First-principles data

[GGA-PBEsol] Nb2S [P4/nmm], (100) surface, 5.0 Å film: calculated band gap E_g = 0.00 eV
[r²SCAN+SOC] TaSnSe2 [P63/mmc]: calculated band gap E_g = 0.00 eV
[GGA-PBEsol] VH4O2Cl2 [C2/m] (remark: not the ground state): calculated band gap E_g = 0.84 eV
[HSE06] BaMg2Ge2 [I4/mmm]: calculated band gap E_g = 0.00 eV
[r²SCAN+rVV10] VMo2 [C2/m], (001) surface, 13.1 Å film: calculated band gap E_g = 0.00 eV
[BEEF-vdW] FeRhAl2 [P4/mmm], (110) surface, 8.2 Å film: calculated band gap E_g = 0.00 eV
[HSE06] Nb5V [C2/m], (100)-oriented surface, 4.8 Å thick layer: calculated band gap E_g = 0.00 eV
[r²SCAN] Ca3Pd2Au [P4/mmm]: calculated band gap E_g = 0.00 eV
[HSE06] Ba3LaAg4 [P4/mmm], (110) surface, 13.9 Å film: calculated band gap E_g = 0.00 eV
[HSEsol] TaRu2In [P4/mmm], (110)-oriented surface, 9.0 Å thick layer: calculated band gap E_g = 0.00 eV
[HSE06] Cd5S3Se2 [Immm], (100)-oriented surface, 7.7 Å thick layer: calculated band gap E_g = 1.03 eV
[HSE06] IrB3 [P63/mmc], (11-20)-oriented surface, 5.8 Å thick layer: calculated band gap E_g = 0.00 eV
[HSE06] BaFeP [P4/nmm], (100) surface, 11.4 Å film: calculated band gap E_g = 0.00 eV
[BEEF-vdW] Pt2CuIn4 [R-3m], (10-11)-oriented surface, 3.7 Å thick layer: calculated band gap E_g = 0.00 eV
[mBEEF] ScPd2Ga [P63/mmc]: calculated band gap E_g = 0.00 eV
[r²SCAN] Pb3SSe2 [P-3m1], (11-20) surface, 6.4 Å film (remark: doubtful: the gap is so narrow that the bands may be crossed or inverted): calculated band gap E_g = 0.08 eV
[HSE06] MoOCl4 [I4]: calculated band gap E_g = 2.18 eV
[r²SCAN] ZrTiGe [P-62m]: calculated band gap E_g = 0.00 eV
[HSE06] Cu2HgGeS3Te [Cm]: calculated band gap E_g = 0.91 eV
[TASK] Rb2BaSn2Se4 [C2/m]: calculated band gap E_g = 1.53 eV
[PBEsol+DMFT] MgNi3 [P63/mmc], (0001)-oriented surface, 8.2 Å thick layer: calculated band gap E_g = 0.00 eV
[HSE06] Sc3Zr2N4 [R-3m]: calculated band gap E_g = 0.00 eV
[HSE03+SOC] CsAuTe [Pmma], (001) surface, 7.3 Å film: calculated band gap E_g = 1.68 eV
[HISS+SOC] Cd2ZnS2Te [Cm], (010)-oriented surface, 8.3 Å thick layer: calculated band gap E_g = 2.95 eV